Calculated properties

1. SnPd₃Mg₂ (space group C2/m): PBEsol cell volume per atom 16.2 Å³ per atom
2. IrSbP (space group P2₁/c), +1.5% isotropic strain within the (001) plane: SevenNet-0 (machine-learned potential) strain-induced change in total energy 3.754 meV/atom, average in-plane normal stress (+ tensile, − compressive) 2.099 GPa
3. CdZnO₂ (space group P4/mmm), ε_[001] = +3.6%, uniaxial: PBEsol minimum optical phonon frequency ω_min at the Γ point (imaginary modes negative) -172.1 cm-1
4. Zn₄W₂Ti₅Sc (space group I4/mmm): LDA net magnetic moment μ 0.03 Bohr magnetons per atom
5. stannite-type SnMgCu₂Se₄: HSE06 theoretical minimum vertical band gap 0.960 eV
6. La₄S₂TeSeH₄ (space group C2/m): LDA (remark: doubtful: it includes the strain energy of another functional's geometry) ΔH_mix relative to La₂STeH₂ (P3̄m1) and La₂SSeH₂ (P3̄m1) 11.21 meV/atom
7. Ta4Rh3Au5 (space group Cm): r²SCAN+D3(BJ)-ATM ΔH_f -0.21 eV atom⁻¹
8. HgCdZn₂Se₄ (space group I4̄2m): MS-PBEl cell volume per atom 26.2 Å³ per atom
9. Sr₄O₃F₂ (space group C2/m): r2SCAN effective mass of electrons 0.51 m0
10. Fe3PdO (space group Pm-3m): SCAN DOS near E_F (about ±0.2 eV) 0.777 states/eV per atom, spin polarisation near the Fermi level -67.18 %, largest atomic spin magnetic moment 2.881 μB
11. BiSn₃In₂Au₄Sb₂ (space group I4̄2m): MACE-MPA-0 (machine-learned potential) minimum optical phonon frequency ω_min at the Γ point (imaginary modes negative) 33.12 cm-1
12. AlHg₂CuSe₄ (space group I4̄2m): PET-OMat-S (machine-learned potential) cell volume per atom 26.2 Å³ per atom
13. zinc-blende ZnS (space group F-43m), +1% biaxial strain in the (110) plane: LDA+U theoretical E_gap 2.77 eV [measured: unstrained ZnS (β, F-43m): band gap 3.6 eV (0 K)]
14. SrCaMgPAs (space group Cmc21), at 1.5 GPa: HSE06 unit-cell parameter a 4.285 Å, b-axis length 16.51 Å, c 7.122 Å, ρ 3.401 g/cm3, mean nearest-neighbour (NN) spacing 2.736 Å, shortest Sr–X distance (X in the first shell) 3.053 Å
15. ZnCo₄Hf₃ (space group R3̄m): HSE06 net magnetic moment μ 0.41 Bohr magnetons per atom
16. Hf₂Y₂O₇ (space group C2/m): HSE06 ρ 6.075 g/cm3, mean nearest-neighbour (NN) spacing 2.006 Å, unit-cell parameter a 6.830 Å, b-axis length 9.511 Å, c 5.529 Å, β (conventional cell) 100.1 deg
17. BiMgLi (space group R3̄m): r2SCAN ΔH_f -0.54 eV atom⁻¹
18. HfSnS2Se2 (space group Cm), -4.5% uniaxial strain along [001], other dimensions held: LDA DOS near E_F (about ±0.2 eV) 0.173 states/eV per atom
19. SrPdCd (space group P-6m2): PBEsol (remark: doubtful) mean Fermi speed 6.381 10⁵ m/s
20. Li₂RbCsSe₂ (space group P4mm): HSE06 C13 12.46 GPa, C33 24.20 GPa, C44 9.46 GPa, isotropic Poisson ratio (VRH) 0.241, longitudinal wave velocity of the polycrystalline aggregate 3.039 km s⁻¹, polycrystalline transverse sound velocity 1.776 km s⁻¹
21. WMo₂Cr₃B₆ (space group C2): PBEsol minimum optical phonon frequency ω_min at the Γ point (imaginary modes negative) 180.0 cm-1
22. CdMg₃Te₄ (space group P4̄3m), under 4 GPa: r2SCAN minimum optical phonon frequency ω_min at the Γ point (imaginary modes negative) 33.22 cm-1, lattice thermal conductivity at 300 K, averaged over x, y and z 3.617 W m⁻¹ K⁻¹, mean κ_lat of the monoisotopic crystal at T = 300 K 3.676 W m⁻¹ K⁻¹
23. Y2Sc2GaN5 (space group Immm), on the lattice of Y2Sc2InN5: HSE06 theoretical minimum vertical band gap 1.862 eV
24. SnMgSe₂ (space group R3̄m): HSE06 (remark: doubtful: it includes the strain energy of another functional's geometry) ΔH_f -0.84 eV atom⁻¹